Computed values

| formula | case | method | remark | result |
|---|---|---|---|---|
| beta-gallium oxide | V_Ga–F_O pair, 4 O around the Ga site (mean 1.84 Å) and 3 Ga around the O site (mean 1.91 Å), M = 2 μ_B for charge 0, 1 μ_B for charge -1 | HISS | the host also self-traps holes; from an extrapolated curve; such barriers missed their lab check, and real ones can be far lower | classical capture barrier from the configuration-coordinate curves (hole capture at charge -1) 0.04 eV |
| pristine (001) facet of m-HfO2 | C atom (in C2H5O; bonded to 2 H, O and C) of reacted Si(OEt)4 (split into C6H15O3Si (on Hf and O) and C2H5O (on Hf)), adsorption density 0.95 nm⁻² | HSE06 ΔSCF on r²SCAN+rVV10 geometries | not checked against measurements; the surface is metastable, as it has a lower form; other products may be lower | core-level C 1s binding-energy shift (relative to C bonded to 2 H, O and C in gaseous Si(OEt)4) -0.21 eV |